DFT results

* wurtzite BP (space group P6_3mc): r2SCAN, averaged at 300 K mean hole mass 0.424 mₑ
* La6Ge2I5Br2 (space group C2/m): r2SCAN+rVV10 volume 37 Å³/atom
* Cu2ZrCl6 (space group P-1): r2SCAN+D4 net moment 0.0 μB/atom
* VSiB (space group Cmcm), compare: mixture: BEEF-vdW formation energy in BEEF-vdW -0.578 eV per atom, spread of the formation energy over BEEF-vdW's ensemble 0.206 eV per atom, spread of the energy above the mixture of its competing phases 78 meV per atom, share of the ensemble in which it lies below the mixture of its competing phases 43 %
* HgNb3S6 (space group P-6m2): r2SCAN net moment 0.0 μB/atom
* Na6Nb3SbO4(PO4)6 (space group P1): HSE06 calculated band gap 3.3 eV
* GaSe (space group Pnnm): HSE06 net moment 0.0 μB/atom
* Rb2GeS3 (space group C2/m): rev-vdW-DF2 net moment 0.0 μB/atom